crystal; space group; system; theory; result
hcp Li; P63/mmc; +2% uniaxial strain along [11-20], other dimensions held; MEAM (force field); lowest zone-centre optic mode frequency (negative when imaginary) 123.4 cm⁻¹
L12 Ni3Si; -; -; DFT-PBEsol; lowest zone-centre optic mode frequency (negative when imaginary) 208.8 cm⁻¹
C; -; 2D form, in-plane strain: +2.4%, biaxial; DFT-PBEsol; lowest zone-centre optic mode frequency (negative when imaginary) 875.2 cm⁻¹
Mg2ZnO3; I4/mmm; -; DFT-PBEsol; lowest zone-centre optic mode frequency (negative when imaginary) 159.9 cm⁻¹
WMoO4; Cmmm, No. 65; uniaxial strain ∥ [010]: +0.75%; DFT-PBE; lowest zone-centre optic mode frequency (negative when imaginary) 147.7 cm⁻¹
Al2Cu; P-3m1; +1.5% uniaxial strain along [1-100], other dimensions held; DFT-PBEsol; lowest zone-centre optic mode frequency (negative when imaginary) 157.6 cm⁻¹
VHfCN; R3m, No. 160; -; PET-OMAD-S (machine-learned potential); lowest zone-centre optic mode frequency (negative when imaginary) 166.8 cm⁻¹
ZnSiN2; P3m1; +1% uniaxial strain along [0001]; DFT-PBEsol; lowest zone-centre optic mode frequency (negative when imaginary) 163.1 cm⁻¹
NaLi2CuZrSe4; P-42m, No. 111; -; PET-OMat-S (machine-learned potential); lowest zone-centre optic mode frequency (negative when imaginary) 62.23 cm⁻¹
GaAlP2; R3m, No. 160; -; DFT (LDA); lowest zone-centre optic mode frequency (negative when imaginary) 91.76 cm⁻¹
WMoN2; Pmc21; -; SevenNet-l3i5 (machine-learned potential); lowest zone-centre optic mode frequency (negative when imaginary) 72.27 cm⁻¹
Pb2SnTiO6; R3m; -2% biaxial strain in the (0001) plane; DFT-PBE; "lowest zone-centre optic mode frequency (negative when imaginary) -93.40 cm⁻¹; average high-frequency dielectric constant 6.659; directionally averaged long-wavelength refractive index 2.580; double refraction (n_e − n_o) -0.024"
LuYTi2O6; P4/mmm; -; MACE-MPA-0 (machine-learned potential); lowest zone-centre optic mode frequency (negative when imaginary) -150.4 cm⁻¹
Mn2FeVO6; P4/mmm; -; MACE-MPA-0 (machine-learned potential); lowest zone-centre optic mode frequency (negative when imaginary) -287.4 cm⁻¹
ScY2AlN4; P4mm, No. 99; -; MACE-MPA-0 (machine-learned potential); lowest zone-centre optic mode frequency (negative when imaginary) -338.4 cm⁻¹
MnFePtNi5; Pmmm, No. 47; -; MACE-MPA-0 (machine-learned potential); lowest zone-centre optic mode frequency (negative when imaginary) 115.0 cm⁻¹